First-principles data

We ran LAK on ordered Hf0.5Ti0.5Si in No. 47 (remark: doubtful: it includes the strain energy of another functional's geometry) and found that its energy of formation is -0.32 eV/atom.